First-principles data

| Formula | Symmetry | Case | Theory | Remark | Result |
|---|---|---|---|---|---|
| amorphous oxide with a metal composition of In:Ga:Zn = 3:1:1 | - | O atom (bonded to 2 In and 1 Ga; 2.42 Å from the defect) at interstitial H (charge -1; as H on metal; nearest metals In at 1.8 Å, Zn at 1.9 Å, Ga at 2.7 Å, In at 2.9 Å and In at 3.3 Å) | LAK on r2SCAN geometries | such values missed their lab check; a learned potential made the glass; usually not the lowest form at this charge | ¹⁷O NMR quadrupolar coupling parameter C_Q 5.05 MHz |
| Me2S adsorbed on hydroxylated α-Al2O3(0001), with 15.3 bridging OH per nm² | - | coverage 0.73 × 10¹⁴ cm⁻², molecular state | r2SCAN+rVV10 | not checked against measurements | E_ad (negative values indicate attraction to the surface) -0.53 eV |
| amorphous MoO3 with 4.1 OH per nm² (a model of molybdenum's native oxide) | - | reaction O-H* + Ru(acac)3 → O-Ru(acac)2* + Hacac (Ru(acac)3 = tris(acetylacetonato)ruthenium), 1.46 nm² cell, gas at 10 Pa | transition-state theory on HSE06-D3(BJ)//r2SCAN+rVV10 | r2SCAN+rVV10 missed its lab check on sticking probabilities; an electron probably moves on adsorption; an upper limit; from a constrained structure, not a true saddle; one patch of a glass that a learned potential made; the adsorbed molecule is an ion; with estimated vibrations | Arrhenius activation energy at 250 °C, relative to the adsorbed state 1.41 eV; base-10 logarithm of the unimolecular rate constant from the adsorbed state in s⁻¹ at 250 °C -3.1 |
| single Sn atom on S-deficient freestanding monolayer 1T-SnS2, one S atom removed from the top surface | - | at the top of the penetration barrier | r2SCAN+rVV10 | - | energy penalty for distorting the sheet 3.57 eV |
| Σ17 (223)/[1-10] symmetric tilt GB in B1-TiN | - | - | DFT-r2SCAN | - | radius of the largest sphere that contains no nucleus 1.96 Å |
| MgO | Fm-3m | B on Mg's site next to interstitial H, charge 0, C3v symmetry, local vibrational mode: the highest of 4, mainly a stretch of B-H | DFT-r2SCAN | - | anharmonic fundamental wavenumber without mode coupling 2976 cm-1; anharmonic first-overtone frequency 5875 cm-1; ν_anh(0→1) with D replacing H 2204 cm-1; anharmonic isotopic frequency ratio ν_H/ν_D 1.351; (ν_anh − ν_harm)/ν_harm -2.5 % |
| SiF2N(CH3)2* → N(CH3)2* + SiF2* on Si-terminated tetragonal MoSi2(112) | - | - | rev-vdW-DF2 | not checked against measurements | energy change of the surface reaction, each species adsorbed on its own 0.50 eV |
| Re substituting for Se in free-standing monolayer 2H-WSe2 | - | - | r2SCAN+rVV10 + spin-orbit coupling | such values missed their lab check | donor level (+/0) above E_v -0.20 eV; donor level (+/0) below E_c 1.61 eV; absolute (+1/0) transition level (vacuum level = 0) -5.29 eV; acceptor level (0/-) above E_v 1.20 eV; acceptor level (0/-) below E_c 0.22 eV; absolute (0/-1) transition level (vacuum level = 0) -3.89 eV |